Computed values

Mg2CoNiIr2 (Ama2) / r²SCAN / B0 164 GPa
Ba₄Ni₂Ir₃In (P2/m) / r²SCAN / B0 30 GPa
HfZr2As3 (I4/mmm) / r²SCAN / B0 127 GPa
NbNi₆As (Pm3̄m) / r²SCAN / B0 209 GPa
CeSiO (Cmcm) / r²SCAN / B0 65 GPa
GdCuHg₂₂Cd₈S₃₂ (P4̄2m) / r2SCAN+rVV10 / B0 61 GPa
SrSi(BO3)2 (Ibam) / r²SCAN / B0 72 GPa
Ti₈Ru₁₃Ge₇ (R3m) / r²SCAN / B0 236 GPa